At the PBE level, Au5Pd3Sn8 in P-3m1 shows a volume per atom of 23 Å³ per atom. At the PBE level, BaSrZr2O6 in Cmmm shows a total energy with respect to the Amm2 structure of 0.06 meV/atom. At the PBEsol level, Hf2NO in R-3m shows a density ρ of 13.95 g/cc, an avg. NN distance r_NN of 2.234 Å, an a of 3.208 Å, a unit cell dimension c of 15.51 Å and a ⟨d⟩ from the N site to its 6 NNs of 2.208 Å. According to PET-OMAD-S (machine-learned potential), Pt6GaSb in P4/mmm has a polycrystalline shear modulus in the Voigt-Reuss-Hill approximation of 54.40 GPa, an isotropic Young's modulus in the Voigt–Reuss–Hill (VRH) scheme of 150.0 GPa, a C11 of 266.0 GPa, a C12 of 184.5 GPa, a C13 of 171.2 GPa and a C33 of 268.3 GPa.